Density, by material and method

LuBr3 (R-3)
- calculated, r2SCAN+D4: 5.14 g/cm³
- calculated, r2SCAN+rVV10: 5.31 g/cm³
- calculated, DFT (PBE): 4.34 g/cm³
- experiment: 5.17 g/cm³ (rhombohedral)

triclinic H3BO3 (P-1)
- calculated, r2SCAN+rVV10: 1.69 g/cm³
- experiment: 1.45 g/cm³ (sassolite)
- experiment: 1.47 g/cm³ (triclinic, given as specific gravity)

LaCuSe2 (P21/c)
- calculated, r2SCAN meta-GGA: 6.4 g/cm³
- calculated, r2SCAN+rVV10: 6.52 g/cm³
- calculated, r2SCAN+D4: 6.49 g/cm³
- experiment: 6.65 g/cm³ (monoclinic, X-ray)

triclinic Mg2B2O5
- calculated, HSE06 hybrid DFT: 2.91 g/cm³
- calculated, DFT (PBEsol): 2.91 g/cm³
- calculated, DFT (PBE): 2.82 g/cm³
- experiment: 2.92 g/cm³ (triclinic)